PBEsol predicts that Mg2Cd2Hg2Te5S (C2) has a calculated density of 5.809 g cm⁻³, an average nearest-neighbor distance ⟨d_NN⟩ of 2.676 Å, a unit-cell edge length a of 6.387 Å, a b of 18.84 Å, a lattice parameter c of 6.387 Å and an interaxial angle β in the conventional cell of 90.20 deg.

G0W0+BSE gives BaC2N2Se2 (C2/c) a binding energy of the lowest zero-momentum exciton of 1.692 eV, an excitation energy of the lowest-lying bright excitonic state of 5.231 eV and a refractive index at λ = 589 nm from the Bethe–Salpeter equation of 1.879.

PET-OMat-S (machine-learned potential) gives RbNaMg2As2 (P4mm) (remark: without LO-TO splitting) a top zone-centre optical mode of 290 cm^-1.

LDA gives RbIrSe2 (R3m) (remark: doubtful: it includes the strain energy of another functional's geometry) a ΔH_f of -0.6 eV per atom.

GFN1-xTB (tight binding) gives PbGe7 (R3) a D(E) averaged from about 0.2 eV below to about 0.2 eV above E_F of 0.374 states/eV per atom, a Hill-averaged shear modulus G_H of 22.49 GPa, a VRH-averaged elastic modulus E of 60.11 GPa, a C11 of 87.18 GPa, a C12 of 49.37 GPa and a C13 of 48.32 GPa.

r²SCAN+D3(BJ) predicts that Bi4Se4I3Br (Cm) has a hole eff. mass (directional harmonic avg.) of 2.550 m0, a maximum zone-centre vibrational frequency of the computational cell of 178.7 cm^-1 and an excess enthalpy over a mechanical mixture of P21/m BiSeI and P21/m BiSeBr of 1.690 meV/atom.

r2SCAN predicts that MnW5Si2 (P-4m2) (remark: doubtful: a missing or small moment may come from starting with too little spin, or none) has a ΔH_f of 0.0 eV per atom.

r2SCAN predicts that RhCu4Al5 (P4/m) has a V/N of 13 Å^3/atom.